First-principles data

Ca3LaNP2 (space group Immm)
functional: MACE-MPA-0+D3(BJ) (machine-learned potential)
K0: 64 GPa

Zr6RuSi2 (space group P-62m)
functional: DFT (r2SCAN)
K0: 127 GPa

HfMnIrGe (hafnium manganese iridium germanide) (space group No. 216)
functional: vdW-DF3-opt1
K0: 217 GPa

Sc2PAs (space group P63/mmc)
functional: PET-OMat-S (machine-learned potential)
K0: 89 GPa

Ti4InSnC2 (space group P-6m2)
functional: DFT-PBEsol
K0: 144 GPa

Ti2N2Se (space group No. 164)
functional: DFT-PBEsol
K0: 164 GPa

Zn4Hg2SeTe5 (space group No. 156)
functional: Stillinger-Weber (force field)
K0: 50 GPa

Sc-Cu-Cd compound ScCu4Cd (space group No. 216)
functional: DFT (r2SCAN)
K0: 125 GPa

HgS (mercury sulfide) (space group No. 160)
functional: DFT (r2SCAN)
K0: 58 GPa
measured: HgS (cinnabar, P3121): bulk modulus 19.4 GPa (diamond-anvil powder XRD)

CdSnZn2O4 (space group P2/m)
functional: MACE-MPA-0 (machine-learned potential)
K0: 108 GPa

ZrCo2As2 (zirconium cobalt arsenide) (space group No. 164)
functional: MACE-MPA-0 (machine-learned potential)
K0: 135 GPa

Al2Li2SiS6 (space group No. 9)
functional: SevenNet-0 (machine-learned potential)
K0: 27 GPa